DFT results

Crystal, Case, Theory, Remark, Result
amorphous In-Ga-Zn oxide (In:Ga:Zn = 5:1:6), "In atom (bonded to 6 O at 2.12 to 2.36 Å), defect-free, quenched sample 4", LAK on r2SCAN geometries, "such values missed their lab check, which had only other elements; a learned potential made the glass; the sign means little, as η is near 1", QCC C_Q for In-115 -171 MHz
gas-phase dissociation AlH(iBu) → AlH + iBu, -, ωB97M-V//ωB97X-D3(BJ), not checked against measurements, bond dissociation energy D_0 1.66 eV
"dried amorphous SiO2 surface with strained, exposed Si and a free OH density of 1.4 nm⁻²", "C atom (in C5H9O2; bonded to 2 O and C) of reacted tBuCOOH (split into C5H9O2 (on Si) and H (on O)), adsorbate coverage of 0.69 per nm²", r2SCAN on r2SCAN+rVV10 geometries, "one small patch, and a learned potential made the glass; the surface is metastable, as it has a lower form; other products may be lower", net Bader charge of the carbon atom in the ground state 1.55 e
bare Mo(110) surface, "C atom (bonded to 2 H and 2 C; 3.4 Å above the adsorbate-free surface's top heavy atom; one of 3 alike) of intact adsorbed HexSH, adsorbate coverage of 0.89 per nm²", r2SCAN ΔSCF on r2SCAN+rVV10 geometries, "its lab check passed, but had no case like this; at best metastable, as a reacted form is lower", Fermi-referenced C 1s XPS binding energy calibrated to a single measured peak 284.81 eV